hydroxylated rutile-SnO<sub>2</sub>(110) carrying 4.7 terminal OH nm⁻² and 4.7 bridging OH nm⁻², reaction O-H* + SnCl4 → O-SnCl3* + HCl (first ligand exchange), slab model with a 1.29 nm² lateral cell | ωB97M-V//r2SCAN+rVV10 (remark: not checked against measurements; sensitive to the slab's thickness) | pre-reaction adsorption energy, negative when bound -1.09 eV | reaction energy ΔE, separated reactants → separated products 0.13 eV | reaction energy at the most stable site found, from separated reactants to separated products -0.11 eV | reaction energy to the adsorbed product state, referenced to the separated reactants, before desorption -0.28 eV | E<sub>des</sub> of the gaseous product 0.41 eV
fluorinated α-Al<sub>2</sub>O<sub>3</sub> (0001) surface with an F coverage of 10.2 nm⁻², ligand transfer F* + Hhfac → hfac* + HF, which hands hfac to a top Al atom (originally bonded to 2 O and 2 F), periodic surface cell, 1.37 nm² in area | RPBE//r2SCAN+rVV10 (remark: not checked against measurements; the starting site has a lower form) | binding energy of the reactant on the surface before reaction (negative if bound) 0.12 eV | overall reaction energy, separated reactants to separated products 0.30 eV | reaction energy to the adsorbed products, referenced to the separated reactants, excluding desorption 0.92 eV | desorption energy (E<sub>des</sub>) of the gas-phase product -0.62 eV
bare wurtzite ZnO(10-10), ligand transfer O* + TiF4 → O-TiF3* + F*, which hands F to a top Zn atom (originally bonded to 3 O), 1.34 nm² cell | HSE06-D3(BJ)//r2SCAN+rVV10 (remark: not checked against measurements) | binding energy of the reactant on the surface before reaction (negative if bound) -2.31 eV
GaN(000-1)-(2×2)-Ga_ad, clean surface, reaction H2(g) → H* + H* (dissociative adsorption; H goes to the N rest atom and H to the Ga adatom) at an adatom and the nearest rest atom (bare Ga and bare N), slab model with a 1.05 nm² lateral cell | RPBE//r2SCAN+rVV10 (remark: not checked against measurements) | pre-reaction adsorption energy, negative when bound 0.01 eV | reaction energy ΔE, separated reactants → product -2.53 eV
hydroxylated (0001) surface of α-quartz SiO<sub>2</sub> with 9.7 geminal silanol groups nm⁻², etch step (*O)2Si(OH)2 + HF(g) → (*O)2SiF(OH) + H2O(g) (HF replacing OH, with a neighbouring group of the surface as the proton's relay), periodic surface cell, 1.44 nm² in area | rev-vdW-DF2//r2SCAN+rVV10 (remark: not checked against measurements) | binding energy of the reactant on the surface before reaction (negative if bound) -0.55 eV | overall reaction energy, separated reactants to separated products -0.07 eV | reaction energy to the adsorbed products, referenced to the separated reactants, excluding desorption -0.37 eV | desorption energy (E<sub>des</sub>) of the gas-phase product 0.30 eV
clean Pt(111), reaction Mo(CO)6 → Mo(CO)5* + CO* (dissociative adsorption), slab model with a 1.07 nm² lateral cell | r2SCAN+rVV10 (remark: not checked against measurements; its electronic state is in doubt) | pre-reaction adsorption energy, negative when bound -2.95 eV | reaction energy ΔE, separated reactants → product -3.82 eV | energy change from the separated reactants to the product, at the best site located -4.06 eV
SiC (4H polytype, (000-1) face, H-covered), reaction SiH2Cl2(g) + H* → SiH2Cl* + HCl(g) (exchange with a surface group; the two bonds swap partners) at a surface C atom, simulation box cross-sectional area: 0.98 nm2 | r2SCAN+rVV10 (remark: not checked against measurements) | reactant E<sub>ad</sub> (negative for exothermic adsorption) -0.29 eV | overall reaction energy ΔE (isolated reactants → isolated products) 0.53 eV | ΔE<sub>rxn</sub> from separated reactants to products still adsorbed on the surface 0.24 eV | desorption energy E<sub>des</sub> of the gaseous product 0.29 eV
clean W(110), reaction EtSH → SEt* + H* (dissociative adsorption), slab model with a 1.13 nm² lateral cell | r2SCAN+rVV10 (remark: not checked against measurements) | pre-reaction adsorption energy, negative when bound -2.02 eV | reaction energy ΔE, separated reactants → product -3.70 eV
bare monoclinic ZrO2(-111), reaction Hf(NEtMe)4 → Hf(NEtMe)3* + NEtMe* (dissociative adsorption), 1.33 nm² cell | RPBE//r2SCAN+rVV10 (remark: not checked against measurements; a more strongly bound state lies off this path) | pre-reaction adsorption energy, negative when bound 0.62 eV
β-Si<sub>3</sub>N<sub>4</sub>(0001) bearing 6.0 NH<sub>2</sub> groups and 6.0 NH groups per nm², reaction Hf-N-H* + Ti(NMe2)4 → Hf-N-Ti(NMe2)3* + HNMe2 (next cycle's ligand exchange; following N-H* + HfCl4 → N-HfCl3* + HCl and then N-HfCl3* + NH3 → N-HfCl2(NH2)* + HCl and then N-HfCl2(NH2)* + NH3 → N-HfCl(NH2)2* + HCl and then N-HfCl(NH2)2* + NH3 → N-Hf(NH2)3* + HCl; the grafted Hf is bonded to one N and two NH2 of the surface), slab model with a 1.50 nm² lateral cell | HSE06-D3(BJ)//r2SCAN+rVV10 (remark: not checked against measurements) | pre-reaction adsorption energy, negative when bound -0.82 eV | reaction energy ΔE, separated reactants → separated products -0.55 eV | reaction energy at the most stable site found, from separated reactants to separated products -0.77 eV | reaction energy to the adsorbed product state, referenced to the separated reactants, before desorption -0.94 eV | E<sub>des</sub> of the gaseous product 0.38 eV
Cl-covered Si(001)-2×1, strained by −1.5% in its plane, reaction H(g) + Cl* → HCl(g) (abstraction by a radical) at a surface Si atom, slab model with a 2.29 nm² lateral cell | HSE06-D3(BJ)//r2SCAN+rVV10 with a ωB97M-V cluster correction (remark: not checked against measurements) | pre-reaction adsorption energy, negative when bound 0.02 eV | reaction energy ΔE, separated reactants → separated products -0.29 eV | reaction energy to the adsorbed product state, referenced to the separated reactants, before desorption -0.53 eV | E<sub>des</sub> of the gaseous product 0.24 eV
H-terminated Si(001)-(2×1) apart from the reaction site, with one subsurface As atom directly below the reaction site, reaction SiHCl3(g) → SiHCl2* + Cl* (dissociative adsorption) at the two atoms of one dimer (bare Si and bare Si), slab model with a 2.36 nm² lateral cell | HSE06-D3(BJ)//r2SCAN+rVV10 (remark: not checked against measurements) | pre-reaction adsorption energy, negative when bound -0.57 eV | reaction energy ΔE, separated reactants → product -1.74 eV
clean Ge(001)-(2×1) surface, reaction Si2H6(g) → Si2H5* + H* (dissociative adsorption; Si2H5 goes to the Sn atom and H to the Ge atom) at neighbouring atoms of two dimers in one row (bare Ge and bare Sn), slab model with a 2.56 nm² lateral cell | rev-vdW-DF2//r2SCAN+rVV10 (remark: not checked against measurements) | pre-reaction adsorption energy, negative when bound -0.43 eV | reaction energy ΔE, separated reactants → product -0.77 eV
bare anatase TiO2(001), etch step Br2(g) → Br and Br, at the surface (Br2 breaking its Br-Br bond), 1.28 nm² cell | r2SCAN+rVV10 (remark: not checked against measurements) | binding energy of the reactant on the surface before reaction (negative if bound) -1.03 eV
clean Pd(111), etch step CHF3(g) → CHF2 (on 1 Pd) + F (on 3 Pd) (CHF3 breaking its C-F bond), periodic surface cell, 1.05 nm² in area | RPBE//r2SCAN+rVV10 (remark: not checked against measurements; its electronic state is in doubt) | binding energy of the reactant on the surface before reaction (negative if bound) 0.22 eV | ΔE<sub>rxn</sub> (separated reactants → product) 1.30 eV
β-Ga<sub>2</sub>O<sub>3</sub> (010), clean surface, ligand transfer O* + COCl2 → O-COCl* + Cl*, which hands Cl to a top Ga atom (originally bonded to 3 O), periodic surface cell, 1.37 nm² in area | RPBE//r2SCAN+rVV10 (remark: not checked against measurements; the surface is metastable, as it has a lower form) | binding energy of the reactant on the surface before reaction (negative if bound) 0.11 eV | ΔE<sub>rxn</sub> (separated reactants → product) -1.76 eV | product energy relative to the isolated reactants, at the most favourable site found -2.49 eV
α-AlF<sub>3</sub>(01-12) with an added AlF<sub>3</sub> monomer, ligand transfer F* + SiBr4 → Br* + SiFBr3, which hands Br to the added Al atom (originally bonded to 5 F), periodic surface cell, 1.92 nm² in area | rev-vdW-DF2//r2SCAN+rVV10 (remark: not checked against measurements) | binding energy of the reactant on the surface before reaction (negative if bound) -0.57 eV | reaction energy to the adsorbed products, referenced to the separated reactants, excluding desorption -0.33 eV | ΔE<sub>r</sub> between separated reactants and separated products, surface in its lowest-lying structure found -0.12 eV
clean In<sub>2</sub>O<sub>3</sub>(111) surface of the bixbyite phase, ligand transfer O* + NbF5 → O-NbF4* + F*, which hands F to a top In atom (originally bonded to 5 O), periodic surface cell, 1.78 nm² in area | rev-vdW-DF2//r2SCAN+rVV10 (remark: not checked against measurements) | binding energy of the reactant on the surface before reaction (negative if bound) -1.99 eV | ΔE<sub>rxn</sub> (separated reactants → product) -1.55 eV | product energy relative to the isolated reactants, at the most favourable site found -1.52 eV
GaF<sub>3</sub>(01-12) (5-fold-coordinated site), ligand transfer F* + SiHCl(CH3)2 → Cl* + SiHF(CH3)2, which hands Cl to a top Ga atom (originally bonded to 5 F), periodic surface cell, 2.01 nm² in area | HSE06-D3(BJ)//r2SCAN+rVV10 (remark: not checked against measurements) | binding energy of the reactant on the surface before reaction (negative if bound) -1.05 eV | reaction energy to the adsorbed products, referenced to the separated reactants, excluding desorption -1.25 eV
Si<sub>0.5</sub>Ge<sub>0.5</sub>(100) 2×1 with a single F bonded to each dimer atom, etch step (*Si)2GeF2 + HF(g) → (*Si)GeF3 + *SiH (HF breaking the Ge-Si back bond; once the site has reacted with 1 F2), starting geometry around one Ge atom: Ge-F bonds of 1.72 and 1.77 Å, Ge-Si bonds of 2.39 and 2.40 Å, in a cell of 1.22 nm² | ωB97M-V//r2SCAN+rVV10 (remark: not checked against measurements; one random arrangement of the alloy) | binding energy of the reactant on the surface before reaction (negative if bound) -0.54 eV | ΔE<sub>rxn</sub> (separated reactants → product) -0.31 eV
clean Ge(001)-(2×1) surface, reaction AsH3(g) → AsH2* + H* (dissociative adsorption) at neighbouring atoms of two dimers in one row (bare Ge and bare Ge), slab model with a 2.56 nm² lateral cell | RPBE//r2SCAN+rVV10 (remark: not checked against measurements) | pre-reaction adsorption energy, negative when bound -0.20 eV | reaction energy ΔE, separated reactants → product -0.79 eV
amorphous HfO2 with 6.7 OH per nm², reaction O-H* + ZrCp(NMe2)3 → O-Zr(C5H5)(NMe2)2* + HNMe2 (first ligand exchange), 1.19 nm² cell | ωB97M-V//r2SCAN+rVV10 (remark: not checked against measurements; one patch of a glass that a learned potential made) | pre-reaction adsorption energy, negative when bound -1.65 eV | reaction energy at the most stable site found, from separated reactants to separated products -2.15 eV
InF3(01-12), ligand transfer F* + HCl → Cl* + HF, which hands Cl to a top In atom (originally bonded to 6 F), 1.17 nm² cell | ωB97M-V//r2SCAN+rVV10 (remark: not checked against measurements) | binding energy of the reactant on the surface before reaction (negative if bound) -0.34 eV | overall reaction energy, separated reactants to separated products -0.33 eV | reaction energy to the adsorbed products, referenced to the separated reactants, excluding desorption -0.94 eV | desorption energy (E<sub>des</sub>) of the gas-phase product 0.60 eV
clean AlN(10-10), etch step *NH + HF(g) → F (on 1 Al) + *NH-H (HF splitting its H-F bond; once the site has reacted with 1 HF), periodic surface cell, 0.93 nm² in area | ωB97M-V//r2SCAN+rVV10 (remark: not checked against measurements) | binding energy of the reactant on the surface before reaction (negative if bound) -1.40 eV | ΔE<sub>rxn</sub> (separated reactants → product) -2.55 eV